Al1 C3 La3 (space group Pnma, No. 62)
functional: r2SCAN
cell volume per atom: 18.6 Å³ per atom

S2 Sb2 Te1 (space group C2/m, No. 12)
functional: r²SCAN's bands fitted to HSE06's (with spin-orbit coupling)
Eg of the adopted band structure in HSE06 with spin-orbit interaction: 1.38 eV